Fe5BGe2 (space group I4/mcm), (100) in-plane biaxial strain of +2% by PBEsol → net spin moment 1.19 μB/atom
RuCoF6 (space group P312) by PBEsol → net spin moment 0.62 μB/atom
In3AuCo2Ni4 (space group Pm), (001) in-plane biaxial strain of -0.75% by PBEsol → net spin moment 0.40 μB/atom
Fe3Ti (space group Pm-3m) by MS-B86bl (remark: doubtful) → net spin moment 1.44 μB/atom